* SrTl3, (111) film, about 8 Å thick, with La for the outermost Sr: r²SCAN work function 3.44 eV